TiNiAl2 [P4/mmm] by LAK → E_f -0.55 eV/atom
MoCu5 [Cmmm] by r2SCAN-L (remark: doubtful: it includes the strain energy of another functional's geometry) → E_f 0.25 eV/atom
Cu2AgAu [P2/m] by HSE06 → E_f 0.02 eV/atom
Co3PtSi8 [Pm-3m] by SOGGA → E_f -0.62 eV/atom